Calculated properties

With r2SCAN meta-GGA, we obtain for ordered RhAl0.5Ga0.5 [P21] an enthalpy of mixing ΔH_mix from the P213 end members RhAl and RhGa of 1.246 meV per atom. Calculations on ordered RhAl0.625Ga0.375 [P1] with HSE06 hybrid DFT (remark: doubtful: it includes the strain energy of another functional's geometry) yield an enthalpy of mixing ΔH_mix from the P213 end members RhAl and RhGa of -0.471 meV per atom.